DFT results

CdPb3Sn2Te6 (C2/m) / HSE06 / shortest Cd–neighbor distance in the first coordination shell: 3.064 Å / longest Cd bond length in the first coordination shell: 3.109 Å
CdAl4SbAs3Se (Pm) / HSE06 / shortest Cd–neighbor distance in the first coordination shell: 2.597 Å / longest Cd bond length in the first coordination shell: 2.746 Å
Cd2CsNa2O4Rb (C2) / r²SCAN / shortest Cd–neighbor distance in the first coordination shell: 2.209 Å / longest Cd bond length in the first coordination shell: 2.255 Å
Cd2Hg4S3Se3 (Cm) / r²SCAN / shortest Cd–neighbor distance in the first coordination shell: 2.555 Å / longest Cd bond length in the first coordination shell: 2.654 Å
CdPb3SeTe3 (Cm) / HSE06 / shortest Cd–neighbor distance in the first coordination shell: 2.759 Å / longest Cd bond length in the first coordination shell: 3.846 Å
Ag2Cd2GaIn (Pm) / r²SCAN / shortest Cd–neighbor distance in the first coordination shell: 2.885 Å / longest Cd bond length in the first coordination shell: 3.579 Å
CdPb4Te5 (C2/m) / HSE06 / shortest Cd–neighbor distance in the first coordination shell: 3.076 Å / longest Cd bond length in the first coordination shell: 3.130 Å